Calculated properties

[HSE06] GaN (gallium nitride), arsenic replacing gallium (AsGa), total spin moment of 0 μB in the +2 charge state and 1 μB in the +1 charge state (remark: one charge is never the lowest (negative U)): generalized coordinate change ΔQ, charge states +2/+1 = 1.95 amu^½ Å, largest atomic displacement between the +2 and +1 charge states = 0.34 angstrom
[r2SCAN] Si, complex of gold at a substitutional site and indium at a substitutional site (AuSi–InSi), total spin moment of 1 μB in the -1 charge state and 0 μB in the -2 charge state (remark: one charge would lose its carrier to a band): generalized coordinate change ΔQ, charge states -1/-2 = 2.22 amu^½ Å, largest atomic displacement between the -1 and -2 charge states = 0.11 angstrom
[r2SCAN] zinc-blende SiGe, iron replacing silicon (FeSi), ordered alloy, total magnetic moment 5 μB for q = -1 and 4 μB for q = -2 (remark: one charge would lose its carrier to a band): generalized coordinate change ΔQ, charge states -1/-2 = 0.88 amu^½ Å, largest atomic displacement between the -1 and -2 charge states = 0.04 angstrom
[HSE06] interstitial O near the interface of amorphous HfO2 on amorphous InGaZn4O7, 0.5 Å into the amorphous InGaZn4O7 from interface 1, bonded to 1 Ga + 1 Hf + 1 O at charge 0, bonded to 1 Ga + 1 Hf + 2 Zn at charge -2 (remark: one site in one model; the glass itself may hold the carrier; this method missed its lab check; includes rebonding): offset ΔQ of the potential energy minima in the configuration coordinate diagram, 0/-2 = 9.3 amu^½ Å
[r2SCAN] β-Si3N4 (P63/m), interstitial Ir, net spin 1 μB at charge +2 and 2 μB at charge +1: generalized coordinate change ΔQ, charge states +2/+1 = 1.83 amu^½ Å, largest atomic displacement between the +2 and +1 charge states = 0.20 angstrom
[r2SCAN] monoclinic HfO2 (P21/c), interstitial Mo, net spin 0 μB at charge +6 and 1 μB at charge +5 (remark: an unsure charge correction; one charge would lose its carrier to a band): generalized coordinate change ΔQ, charge states +6/+5 = 2.03 amu^½ Å, largest atomic displacement between the +6 and +5 charge states = 0.10 angstrom
[HSE06] β-Ga2O3 (C2/m, no. 12), oxygen vacancy (VO), at the O site with 4 Ga neighbors (average distance 2.01 Å), spin moment 0 μB in the +2 charge state and 1 μB in the +1 charge state, with the +1 charge state in a metastable structure (remark: one charge is never the lowest (negative U)): generalized coordinate change ΔQ, charge states +2/+1 = 2.80 amu^½ Å, largest atomic displacement between the +2 and +1 charge states = 0.16 angstrom
[HISS] low quartz (SiO2), complex of arsenic replacing silicon and an oxygen vacancy (AsSi–VO), net spin moment: 1 μB for charge +2, 0 μB for charge +1, metastable defect configuration for charge +2: generalized coordinate change ΔQ, charge states +2/+1 = 3.20 amu^½ Å, largest atomic displacement between the +2 and +1 charge states = 0.32 angstrom